Cd$_{2}$SSe [Pmmn]; MACE-MPA-0 (machine-learned potential); formation energy from the elements -0.5 eV atom⁻¹
Al$_{2}$Ga$_{2}$As$_{3}$Sb [R3m]; GFN1-xTB (tight binding); bulk modulus B$_{0}$ 61 GPa
Pt$_{2}$TiS$_{2}$Se$_{4}$ [P3m1], under 1 GPa pressure; rVV10; theoretical energy band gap 0.0 eV
AgKO$_{2}$ [Cmcm]; PBEsol; V/N 19 Å³ per atom
Cu$_{4}$IrTi [F$\bar{4}$3m], (001) in-plane biaxial strain of +2.4%; HSE06; density of states within about 0.2 eV of the Fermi energy 0.646 states/eV per atom; strain-induced change in total energy 13.21 meV/atom; half-trace of the in-plane stress tensor (compression negative) 6.539 GPa
ZrCo2Sb [P63/mmc]; PBEsol; density of states within about 0.2 eV of the Fermi energy 0.890 states/eV per atom; G$_{H}$ 81.10 GPa; Young's modulus (Voigt–Reuss–Hill average) 211.5 GPa; elastic modulus C$_{11}$ 310.0 GPa; elastic modulus C$_{12}$ 146.4 GPa; elastic modulus C$_{13}$ 116.0 GPa
MoNb$_{3}$ZrN$_{5}$ [Imm2]; PBEsol; V/N 11 Å³ per atom
Al$_{5}$NiCoTi$_{4}$ [Pm], (010) in-plane biaxial strain of -3%; PBEsol; density of states within about 0.4 eV of the Fermi energy 0.595 states/eV per atom; strain-induced change in total energy 21.80 meV/atom; half-trace of the in-plane stress tensor (compression negative) -7.805 GPa